Within PBEsol on HSE06 geometries, a complex of a F-for-O substitution and a P-for-Si substitution in alpha-quartz SiO₂ (charge state +1, total spin 1/2, approximate point group C1) (remark: this charge is never the stable one) is found to have a total net spin on fluorine atoms of 0.00 electrons, a total net spin on oxygen atoms of 0.45 electrons, a total net spin on phosphorus atoms of 0.53 electrons and a total net spin on silicon atoms of 0.01 electrons.

fluorine-modified amorphous InGaZnO₄ (bare starting surface, 0.9 substitutions/nm², each replacing one O with 2 F) (A = 1.16 nm² per surface cell) was studied in r²SCAN+rVV10 (remark: one patch of a glass that a learned potential made), where its q_Ga from Bader analysis before modification, averaged over surface Ga that will bond to 2 added F equals 1.89 e, its mean net atomic charge (Bader) after modification, surface Ga with 2 added F neighbors equals 1.97 e, its initial mean bond distance to back-bonded O neighbors, intact bonds, for surface Ga that takes up 2 added F equals 1.895 angstrom and its mean interatomic distance along intact Ga–O back bonds in the modified surface, for surface Ga binding 2 added F equals 1.867 angstrom.